Calculated properties

Calculations on a (11-20) slab of In₂PSb (No. 156) (slab thickness = 6.6 Å) with PBEsol yield a calculated VBM–CBM gap of 0.64 eV.